Calculated properties

Formula & Case & Functional & Remark & Relative electronic energy of the product complex (separated reactants set to zero) [kJ mol⁻¹] \\
\hline
Ge-Ge bond-breaking step in germanium etching by aqueous F⁻ (cluster model Ge(OH)F2-GeH3) & associative attack at 1 molar etchant, with 3 more water molecules included explicitly & ωB97M-V/SMD//B3LYP-D4 & this method missed its lab check & -75.5 \\
the aqueous cleavage of the Si-Ge bond of Si(GeH3)(OH)2-GeH3 (a cluster model of SiGe) by OH⁻ & 6 further explicit waters, etchant at 1 mol/L, associative path & ωB97M-V/SMD//B3LYP-D4 & this method missed its lab check & -173.2 \\
Si(OH)3–N(CH3)SiH3 + H2O (aqueous Si–N cleavage assisted by H3PO4, SiCN cluster model) & associative attack at 1 molar etchant, with 3 more water molecules included explicitly & ωB97M-V/SMD//B3LYP-D4 & this method missed its lab check & -120.4 \\
HF-induced cleavage of the Si-C bond of SiF3-CH2NH2 in water (cluster model of an as-deposited or plasma-treated low-k film) & associative attack at 1 molar etchant, with 3 more water molecules included explicitly & ωB97M-V/SMD//B3LYP-D4 & this method missed its lab check & -241.8 \\
wet-etch reaction in which aqueous OH⁻ breaks the Si-Si bond of silicon modeled as a Si(SiH3)2(OH)-SiH3 cluster & associative attack at 1 molar etchant, with 6 more water molecules included explicitly & ωB97M-V/SMD//B3LYP-D4 & this method missed its lab check & -159.5 \\
hydrolytic cleavage of Si(CH3)F2-OSiH3 (model cluster for low-k SiOCH) at its Si–O bond with the aid of H3PO4 in aqueous medium & associative attack at 1 molar etchant, with 3 more water molecules included explicitly & ωB97M-V/SMD//B3LYP-D4 & this method missed its lab check & -21.2 \\
germanium-silicon bond oxidation by an aqueous etchant of H2O2 plus HF in the Ge(SiH3)2(OH)-SiH3 cluster used to model SiGe & stepwise oxidation mechanism, with 3 additional explicit waters, etchant as a preformed complex at 1 M & ωB97M-V/SMD//B3LYP-D4 & this method missed its lab check & -491.8 \\
Hf-O bond cleavage in Hf(OH)3-OHf(OH)3 by (COOH)2(aq), with Hf(OH)3-OHf(OH)3 as a model cluster for HfO2 & explicit solvation by 3 further H2O, 1 mol dm⁻³ etchant, mechanism in which the metal first coordinates the new ligand & ωB97M-V/SMD//B3LYP-D4 & this method missed its lab check; includes the metal's uptake of water; the metal may hold too few waters; forms with a further bridge, which can be much lower, were left out & -238.3 \\
acid hydrolysis of the Si–N bond in the silicon nitride cluster model Si(NH2)3-NH2 by H3O⁺ in aqueous solution & associative attack at 1 molar etchant, with 2 more water molecules included explicitly & ωB97M-V/SMD//B3LYP-D4 & this method missed its lab check & -220.4 \\